Computed values

* HfZrO4 (hafnium zirconate) (No. 65): PET-MAD-S 1.6 (machine-learned potential) volume 12.7 Å³/atom
* CsNaPdI2Br4 (I-4m2): PET-OMAD-S+D3(BJ) (machine-learned potential) volume 30.3 Å³/atom
* CsN6W2 (No. 227), 10 GPa: PET-MAD-S 1.6 (machine-learned potential) volume 15.2 Å³/atom
* MgO3Zn2 (No. 8): DFT-PBE volume 12.3 Å³/atom